r2SCAN on r2SCAN+rVV10 geometries predicts that a surface Pd atom (bonded to H and 9 Pd; level with the adsorbate-free surface's top heavy atom; one of 2 alike) beside reacted SiH(NMe2)3 (split into C6H18N3Si (on Pd) and H (on Pd)) on bare Pd(111) (coverage 0.95 per nm²) (remark: other products may be lower) has a ground-state Bader charge of Pd of 0.00 e and a Pd Bader charge (core-hole state, incl. hole charge) of 0.19 e.